MS-B86bl predicts that the (010) surface of Mo3CoNi2Si3 [Imm2] (8.1 Å film) has a calculated band-gap energy of 0.0 eV. r2SCAN meta-GGA gives a (10-10) film of SrMgGa4 (about 12 Å thick (on the ordered crystal's own axes), with Al for the outermost Ga) a calculated band-gap energy of 0.0 eV. HSE06 hybrid DFT gives In4PAsSb2 [Amm2] a calculated band-gap energy of 0.0 eV. HSE03 predicts that a (100) film of Y2Ge3N4O3 (about 8 Å thick (on the ordered crystal's own axes)) has a calculated band-gap energy of 1.7 eV.